Na₂Se₂O₇ (No. 15), (1 0 0) surface plane / r2SCAN meta-GGA / ionization potential (IP): 7.86 eV
Nb₅B₂N₂ (No. 65), (1 0 1) surface plane / r2SCAN meta-GGA / work function Φ: 3.56 eV
Zn₂Ga₃Ge₅ (No. 164) / r2SCAN meta-GGA / ΔHf: 0.02 eV per atom
Mo₂Rh₁₅Pd (No. 187) / r2SCAN meta-GGA / ΔHf: -0.09 eV per atom
GaGeSi₂N₅ (No. 11) / r2SCAN meta-GGA / cell volume per atom: 11.2 Å³ per atom
CuAl2O4 (I-4), double counting: following, bands: r2scan, kelvin: 600 / r²SCAN+DMFT at 600 K / spectral weight on magnetic ions normalised to the total at the poorer edge of the DMFT energy gap, assigned 0 if there is no gap or a broad band sets it: 49 %
FeSnAs (No. 4) / r²SCAN+rVV10 / ΔHf: 0.01 eV per atom
ScSbO₄ (No. 13), (1 1 1̄) surface plane / r2SCAN meta-GGA / ionization potential (IP): 7.35 eV
Mn₃PdF₈ (No. 3) / r²SCAN+U / total magnetic moment per atom: 0.25 μB per atom
ZrMnGe (No. 62), (0 0 1) surface plane / r2SCAN meta-GGA / specific surface energy: 2.02 J/m^2
GaCrGeS₅ (No. 2) / r²SCAN+rVV10 / density: 3.67 g/cm3 / formation energy ΔEcp relative to the most competing phases: 41 meV/atom / cohesive energy: 3.98 eV per atom
V₂Cr₃Si (No. 10) / r2SCAN meta-GGA / density: 6.41 g/cm3 / formation energy ΔEcp relative to the most competing phases: 213 meV/atom / cohesive energy: 4.16 eV per atom / density of states at the Fermi level: 0.83 per eV per atom
ScGaO₂ (No. 11) / r2SCAN meta-GGA / ΔHf: -2.72 eV per atom
AuRhO2 (R-3m) / r2SCAN meta-GGA / shear modulus μ: 51 GPa / tensile modulus: 141 GPa
CaHg2O3 (C2) / r2SCAN meta-GGA / cell volume per atom: 17.0 Å³ per atom
Cd₃BeCr₈S₁₆ (No. 186) / HSE06 hybrid DFT / computed smallest direct gap: 2.14 eV
Li₃Ba₂EuBi₃ (No. 193) / r²SCAN+rVV10 / cell volume per atom: 31.3 Å³ per atom
Mn₃SiSe₅ (No. 31) / r²SCAN+rVV10 / ΔHf: -0.76 eV per atom
AgAuO·H₂O (No. 1) / r²SCAN+rVV10 / ΔHf: -0.59 eV per atom
MnSi (No. 123) / r2SCAN meta-GGA / highest magnetic moment on any atom: 2.54 μB / magnetisation μ0M: 0.00 T / modulus of the electron spin polarization P(EF): 0.00 % / magnetic energy difference ΔE = E_other − EFM (lowest-energy other order): -79 meV per magnetic atom; vs measured: MnSi (P213): saturation magnetisation 0.188 T (field-induced saturation, low temperature); MnSi (cubic B20, P213): ordered moment 0.4 μB (for Mn, helimagnetic ordered state)
cubic GeTe / r²SCAN+rVV10 / ΔHf: -0.02 eV per atom; vs measured: GeTe (R3m): formation enthalpy -7.8 kcal/mol (298 K)
CmTeI (No. 59) / r²SCAN+rVV10 / highest magnetic moment on any atom: 6.82 μB / magnetisation μ0M: 0.00 T / magnetic energy difference ΔE = E_other − EFM (lowest-energy other order): -8 meV per magnetic atom
Mn₆AlSi (No. 123) / r2SCAN meta-GGA / total magnetic moment per atom: 0.38 μB per atom
ordered IrSn₀.₅Si₀.₅ (No. 59) / r2SCAN meta-GGA / compression modulus: 195 GPa